Simulation summary

Si(C3H2O4)2(OH)2²⁻ ion in water solution, octahedral, singlet, ligand bound by 4 carboxyl O; ligand, in any protonation state: malonate by B3LYP-D4/C-PCM with no outer waters → minimum Si–O_carboxyl bond distance 1.819 Å, maximum bond length d(Si–O) to the ligand's carboxyl oxygen 1.844 Å, shortest silicon–hydroxide bond length 1.718 Å, longest Si–OH bond length 1.723 Å